Calculations on Lu5Y11O24 (P1) with r²SCAN yield a conduction-band density-of-states effective mass of 0.52 mₑ, a 300 K effective density of conduction-band states N_C of 9.4e+18 per cm³, an energy separation to the next conduction band of 0.53 eV, a m_h of 5.1 mₑ, a hole density-of-states effective mass of 7.1 mₑ and a 300 K effective density of valence-band states N_V of 4.7e+20 per cm³.
With r²SCAN, we obtain for behoite (Be(OH)2) a conduction-band density-of-states effective mass of 0.54 mₑ, a 300 K effective density of conduction-band states N_C of 9.8e+18 per cm³, an energy separation to the next conduction band of 2.68 eV, a m_h of 3.8 mₑ, a hole density-of-states effective mass of 3.5 mₑ and a 300 K effective density of valence-band states N_V of 1.7e+20 per cm³.
With r²SCAN, we obtain for NaBeB3O6 (Pna21, #33) a conduction-band density-of-states effective mass of 0.61 mₑ, a 300 K effective density of conduction-band states N_C of 1.2e+19 per cm³, an energy separation to the next conduction band of 0.61 eV, a m_h of 11 mₑ, a hole density-of-states effective mass of 16 mₑ and a 300 K effective density of valence-band states N_V of 1.6e+21 per cm³.
With r2SCAN+rVV10, we obtain for Cs2Nd2PaS6 (C2/m) a conduction-band density-of-states effective mass of 0.85 mₑ, a 300 K effective density of conduction-band states N_C of 2e+19 per cm³, a gap to the next-higher conduction band in the same spin channel of 0.10 eV, an exchange splitting between the conduction band minima of the two spin channels of 0.08 eV, a m_h of 30 mₑ and a hole density-of-states effective mass of 8.6 mₑ.
Calculations on In2NpCl3F3 (Amm2) with r²SCAN yield a conduction-band density-of-states effective mass of 22 mₑ, a 300 K effective density of conduction-band states N_C of 2.5e+21 per cm³, a gap to the next-higher conduction band in the same spin channel of 0.00 eV, an exchange splitting between the conduction band minima of the two spin channels of 0.97 eV, a m_h of 0.71 mₑ and an effective hole mass in the layer plane of 0.64 mₑ.
Calculations on potassium hafnium oxide (K4HfO4) (P-1, #2) with r²SCAN yield a conduction-band density-of-states effective mass of 0.53 mₑ, a 300 K effective density of conduction-band states N_C of 9.7e+18 per cm³, an energy separation to the next conduction band of 1.26 eV, a m_h of 14 mₑ, a hole density-of-states effective mass of 10 mₑ and a 300 K effective density of valence-band states N_V of 7.9e+20 per cm³.
Calculations on AgC3O4N (Pbca) with r²SCAN yield a conduction-band density-of-states effective mass of 9.7 mₑ, a 300 K effective density of conduction-band states N_C of 7.5e+20 per cm³, an energy separation to the next conduction band of 0.00 eV, a m_h of 2.0 mₑ, a hole density-of-states effective mass of 2.2 mₑ and a 300 K effective density of valence-band states N_V of 7.9e+19 per cm³.
Calculations on potassium sodium lithium telluride (K2NaLiTe2) (Ibam, #72) with r2SCAN+rVV10 yield a conduction-band density-of-states effective mass of 0.26 mₑ, a 300 K effective density of conduction-band states N_C of 3.2e+18 per cm³, an energy separation to the next conduction band of 0.81 eV, a m_h of 1.4 mₑ, a hole density-of-states effective mass of 4.1 mₑ and a 300 K effective density of valence-band states N_V of 2.1e+20 per cm³.
With r²SCAN, we obtain for Pb3Ho2Sn3S12 (Pmc21) a conduction-band density-of-states effective mass of 0.55 mₑ, a 300 K effective density of conduction-band states N_C of 1e+19 per cm³, an energy separation to the next conduction band of 0.38 eV, a m_h of 1.3 mₑ, a hole density-of-states effective mass of 2.1 mₑ and a 300 K effective density of valence-band states N_V of 7.9e+19 per cm³.
Calculations on K2SnO2 (P212121) with r²SCAN yield a conduction-band density-of-states effective mass of 2.0 mₑ, a 300 K effective density of conduction-band states N_C of 7.1e+19 per cm³, an energy separation to the next conduction band of 0.00 eV, a m_h of 2.2 mₑ, a hole density-of-states effective mass of 2.1 mₑ and a 300 K effective density of valence-band states N_V of 7.5e+19 per cm³.
Calculations on vacancy-ordered double perovskite Cs2TiCl6 with r2SCAN+rVV10 yield a conduction-band density-of-states effective mass of 8.3 mₑ, a 300 K effective density of conduction-band states N_C of 6e+20 per cm³, an energy separation to the next conduction band of 0.00 eV, a m_h of 2.5 mₑ, a hole density-of-states effective mass of 8.9 mₑ and a 300 K effective density of valence-band states N_V of 6.7e+20 per cm³.
With r2SCAN+rVV10, we obtain for CsHgBr3 (C2/c) a conduction-band density-of-states effective mass of 0.48 mₑ, a 300 K effective density of conduction-band states N_C of 8.5e+18 per cm³, an energy separation to the next conduction band of 1.07 eV, a m_h of 2.0 mₑ, a hole density-of-states effective mass of 2.3 mₑ and a 300 K effective density of valence-band states N_V of 8.7e+19 per cm³.